Computed values

crystal & method & remark & standard deviation σ across sites of the energy of H bound as O–H beside two trapped electrons with respect to hydridic H, both at charge -1 [eV] \\
\hline
H interstitial in amorphous In-Sn-O (In:Sn = 1:1) & r2SCAN & a learned potential made the glass; not checked against measurements; some of its traps are shallow in r2SCAN, and may ionise in a larger cell & 0.51 \\